a pseudomorphic W overlayer on Pd(110) was studied in r²SCAN+rVV10, where its in-plane misfit strain with respect to fcc (110) of the same atomic volume (positive in tension) equals -2.3 %.

Within r²SCAN, fcc Ir Σ3(111)[1$\bar{1}$0] symmetrical tilt grain boundary with O solute (most stable interstitial site, one solute atom per 0.77 nm²) (remark: this method missed its lab check) is found to have an E$_{seg}$ vs. substitutional solute in bulk Ir (E$_{seg}$ < 0: segregation favored) of 0.17 eV.

gaseous Ge(SH)2 (name: bis(sulfanyl)germanium) was studied in ωB97M-V without VV10//ωB97X-D3(BJ), where its permanent dipole moment (PDM) equals 2.04 D.

Within ωB97X-D3(BJ), gaseous GeMe3Br⁺ (doublet, cation of: bromotrimethylgermane) is found to have a zero-point energy of 2.967 eV.

the gas-phase reaction CH3CH2SH + cyclo[OSiH2OSiH2OSiH2] → CH3CH2SSiH2OSiH2OSiH2OH (second reactant: a molecular model of a siloxane ring of three Si; surface modeled: silica) was studied in transition-state theory with Eckart tunneling on PBE0-D3(BJ)//ωB97X-D3(BJ) (remark: not checked against measurements), where its log10 of the high-pressure-limit rate constant (cm³ molecule⁻¹ s⁻¹) at 100 °C equals -31.2, its log10 of the high-pressure-limit rate constant (cm³ molecule⁻¹ s⁻¹) at 200 °C equals -27.8, its log10 of the high-pressure-limit rate constant (cm³ molecule⁻¹ s⁻¹) at 300 °C equals -25.5 and its log10 of the high-pressure-limit rate constant (cm³ molecule⁻¹ s⁻¹) at 400 °C equals -23.9.

the reaction SiH3N(CH3)2* → N(CH3)2* + SiH3* on Si-terminated TaSi2(10-12) was studied in optB88-vdW//rev-vdW-DF2 (remark: the same calculation in rev-vdW-DF2 missed its lab check; the saddle has no imaginary mode on a rigid slab), where its activation energy from the adsorbed reactant equals 0.31 eV and its apparent activation barrier, referenced to the gas-phase reactant equals -1.17 eV.

Within transition-state theory on rev-vdW-DF2//r²SCAN+rVV10 (no better than guessing on published processes), the initial uptake of tricarbonyl(trimethylenemethane)ruthenium after the inhibitor (dimethylamino)trimethylsilane (100 Pa; a full layer wherever it stays) on pristine Ru(0001) against hydroxylated m-ZrO$_2$($\bar{1}$11) carrying 4.5 μ-OH per nm² (precursor at 10 Pa) (remark: this method missed its lab check on sticking probabilities; first steps on ideal surfaces, not a film's selectivity; this approach missed its lab check on selectivity; uptake on Ru(0001) is rough) is found to have a log10 uptake rate on Ru(0001) minus log10 uptake rate on ZrO$_2$ at 150 °C of 32.6.

Within PBE0-D3(BJ), gaseous MoCl4 is found to have a Mo-Cl bond distance, center to ligand of 2.228 Å, an intrinsic atomic orbital charge on the central Mo of 1.14 e and a Q$_{Bader}$ of the central Mo of 1.87 e.

Within CCSD(T)//ωB97X-D3(BJ), the splitting of GaH(g) into atomic gallium and atomic hydrogen (remark: not checked against measurements) is found to have a bond dissociation energy (BDE) at 0 K of 2.80 eV.

A Ge$_{\mathrm{i}}$ center in zinc-blende Si$_{0.5}$Ge$_{0.5}$ (an ordered alloy, in its lowest form at each charge) was studied in HSE (remark: the same atoms are lower as another defect; not checked against measurements), where its thermodynamic transition level ε(+2/0) relative to the valence band maximum at a hydrostatic volumetric strain of -1.5% equals 0.462 eV, its thermodynamic transition level ε(+2/0) relative to the valence band maximum at a hydrostatic volumetric strain of +1.5% equals 0.479 eV, its charge transition level ε(+2/0) relative to the VBM at -2% biaxial strain in the (001) plane, most favorable defect orientation equals 0.337 eV, its charge transition level ε(+2/0) relative to the VBM at +2% biaxial strain in the (001) plane, most favorable defect orientation equals 0.278 eV, its defect level E(+2/0) − E$_v$ in the most stable orientation, uniaxially stressed along [110] to -1% strain equals 0.378 eV and its defect level E(+2/0) − E$_v$ in the most stable orientation, uniaxially stressed along [110] to +1% strain equals 0.401 eV.

Si diffusing by the vacancy mechanism in cubic tantalum metal (Im$\bar{3}$m) (on Ta's site, paired with a vacancy of Ta) was studied in PBEsol on r²SCAN geometries (remark: the same calculation in r2SCAN missed its lab check on differences between solutes), where its activation energy for diffusion including vacancy formation, thermal equilibrium vacancies equals 3.61 eV and its activation energy of diffusion at a fixed vacancy concentration equals 0.34 eV.

Within r²SCAN, NiAl (Pm-3m) (in uniaxial strain normal to (100), lateral lattice held) (remark: run without spin, though a magnetic state lies lower at the highest stress; past the first instability in r2SCAN) is found to have a stored elastic energy at 57% elongation of 1077.6 meV/atom, a stored elastic energy at 60% elongation of 1155.3 meV/atom, a stored elastic energy at 63% elongation of 1232.8 meV/atom and a stored elastic energy at 66% elongation of 1309.5 meV/atom.

Within r²SCAN+rVV10, the band of the Si-O stretch of OH bonded to Si (mixed with the motion of the slab's own bonds; 4 modes per cell) on α-cristobalite SiO2(101) with 2.4 OSiMe3 and 2.4 OH per nm² (1.6 nm² cell) (remark: one of several forms of this termination) is found to have a mean bond length ⟨r⟩ of the stretching bonds of 1.623 Å, a Cartesian force constant of the bonded pair projected onto the bond axis of 27.6 eV/Å² and a band composition (share of the assigned motion) of 60 %.

Within a collision-limit estimate on r²SCAN-D4//PBE0-D3(BJ), the gas-phase reaction Co(acac)(C2H4)2 → Co(C2H4)2 + acac (acac: acetylacetonato) (remark: not checked against measurements; a ground state's spin is unsure) is found to have a log10 of an upper bound on the high-pressure rate constant in s⁻¹ at 200 °C of -16.9, a log10 of an upper bound on the high-pressure rate constant in s⁻¹ at 300 °C of -10.6 and a log10 of an upper bound on the high-pressure rate constant in s⁻¹ at 400 °C of -6.1.

Within rev-vdW-DF2, CH3CHO adsorbed on Ru/Si-terminated CsCl-type RuSi(110) (remark: this method missed its lab check) is found to have an adsorption energy, with more negative values meaning stronger binding of -0.74 eV and a formation energy taking CH$_4$(g), H$_2$O(g) and H$_2$(g) as reference states of 1.80 eV.

Within r²SCAN, a Ga atom (bonded to 4 O at 1.82 to 1.94 Å) in amorphous In-Ga-Zn-O (In:Ga:Zn = 1:4:1) (defect-free, quenched sample 2) (remark: such values missed their lab check; a learned potential made the glass) is found to have a ⁷¹Ga quadrupolar coupling constant C_Q of 24.0 MHz and a quadrupolar asymmetry of 0.42.

an isolated system of one neutral yttrium atom and one neutral tantalum atom (lowest electronic state found, classical scattering by the repulsive part of the potential, Ta striking Y at rest, by laboratory energy) was studied in scalar-relativistic r²SCAN (remark: not checked against measurements), where its stopping cross section due to elastic nuclear collisions at 304 eV equals 662 eV Å², its stopping cross section due to elastic nuclear collisions at 911 eV equals 1300 eV Å², its stopping cross section due to elastic nuclear collisions at 3035 eV equals 2480 eV Å² and its stopping cross section due to elastic nuclear collisions at 9106 eV equals 4130 eV Å².

An O atom (bonded to 1 Ga and 2 Zn; 2.95 Å from the defect) at interstitial H (charge -1; as H on metal; nearest metals Zn at 1.6 Å, Zn at 1.8 Å, Zn at 1.9 Å, Zn at 3.3 Å and Zn at 3.4 Å) in amorphous Ga-Zn oxide (Ga:Zn = 1:5) was studied in LAK on r²SCAN geometries (remark: such values missed their lab check; a learned potential made the glass; usually not the lowest form at this charge), where its C_Q(¹⁷O) equals 4.66 MHz.

An In atom (bonded to 5 O; to 6 O without the defect; 2.40 Å from the defect) at an O vacancy holding one H (charge +1; as H on metal; the missing O was bonded to 2 In and 1 Ga; nearest metals Ga at 1.8 Å, In at 2.2 Å, In at 2.4 Å, Ga at 3.4 Å and Zn at 3.5 Å) in amorphous In-Ga-Zn-O (In:Ga:Zn = 3:1:2) was studied in LAK on r²SCAN geometries (remark: such values missed their lab check, which had only other elements; a learned potential made the glass), where its nuclear quadrupole interaction constant C_Q(¹¹⁵In) equals -180 MHz.

Within HSE06 ΔSCF on r²SCAN geometries, an O atom (neighbours Zn at 1.93 Å (which has 3 O), Zn at 2.00 Å (4 O), In at 2.09 Å (5 O), In at 2.13 Å (6 O); 2.77 Å from the defect) at an O vacancy holding one H (charge +1; as H on metal; the missing O was bonded to 2 In and 2 Zn; nearest metals Zn at 1.8 Å, Zn at 2.3 Å, In at 2.5 Å, In at 2.6 Å and Zn at 2.8 Å) in In-Zn-O in the amorphous phase (In:Zn at. ratio 1:3) (remark: not checked against measurements; a learned potential made the glass; without the cell's charged background, about 0.2 eV higher per unit of positive charge) is found to have an O 1s core-level binding energy shift relative to the O average in the defect-free film of -0.19 eV.

Within rev-vdW-DF2 with spin-orbit coupling, monolayer H-MoTe2 on a polar monolayer of α-In2Se3 (2×2 on √3×√3 cells, rotated by 30°, the polar layer strained to fit, the polar layer's dipole towards H-MoTe2, which lies on its fourfold side) (remark: not checked against measurements) is found to have a valence band maximum relative to the vacuum above (at K in the supercell's folded zone) of -4.961 eV, a contribution of layer 1 from the bottom to the valence band maximum of 0.00 %, a contribution of layer 2 from the bottom to the valence band maximum of 100 %, a CBM energy vs. upper vacuum level (supercell Γ point) of -4.337 eV, a projected weight of the lowest-energy conduction band state on layer 1 from the bottom of 85 % and a projected weight of the lowest-energy conduction band state on layer 2 from the bottom of 15 %.

An O atom (bonded to 2 In and 2 Zn; 3.75 Å from the defect) at interstitial H (charge -1; as H on metal; nearest metals Ga at 1.6 Å, Zn at 1.8 Å, Zn at 2.9 Å, Ga at 3.1 Å and Zn at 3.5 Å) in amorphous InGaZnO$_4$ was studied in r²SCAN (remark: such values missed their lab check; a learned potential made the glass; usually not the lowest form at this charge; includes a lasting rearrangement of the glass), where its C_Q(¹⁷O) equals -3.19 MHz and its quadrupolar asymmetry equals 0.81.

electron-impact ion-pair formation of Ni⁺ and Br⁻ from gas-phase NiBr was studied in r²SCAN-D4//ωB97X-D3(BJ) (remark: not checked against measurements), where its 0 K thermochemical limit for the reaction equals 8.29 eV.

The recoil ejection of SiCl3 from the surface of clean Si(100)-p(2×2) buckled-dimer surface after addition of 10.2 Cl atoms per nm² (kick along the outward normal to the group SiCl3 as a whole, which has 1 Si-Si bond to the surface and whose Si lies 1.03 Å below the highest atom, 1.18 nm² cell at 0 K) was studied in r²SCAN molecular dynamics (remark: not checked against measurements), where its outward E$_{kin}$ of SiCl$_3$ after escape (estimate for 3.347 eV recoil) equals 0.08 eV, its outward E$_{kin}$ of SiCl$_3$ after escape (estimate for 3.579 eV recoil) equals 0.28 eV and its outward E$_{kin}$ of SiCl$_3$ after escape (estimate for 3.929 eV recoil) equals 0.60 eV.